{"compound": "HfZrO4", "space_group": "Pc", "system": "Y on Hf's site next to interstitial H, polar orthorhombic phase, Hf and Zr in alternate (001) planes, charge 0, atom: Y with 7 O at 2.15 to 2.34 Å, part of the defect", "method": "PBEsol ΔSCF on r²SCAN geometries", "remark": "such values missed their lab check, which had only other elements", "Y 3d binding energy minus that of yttrium substituting for hafnium in charge state -1 [eV]": 0.24}